Computed values

formula; space group; method; volume [Å³ per atom]
ordered CdSe0.2Te0.8; I-4; PBEsol; 32.9
TiMoS3Se; P3m1; optPBE-vdW; 20.0